{"compound": "Na2ZnTaO4", "space_group": "P-6m2", "method": "SevenNet-l3i5 (machine-learned potential)", "V/N [Å^3/atom]": 14.4}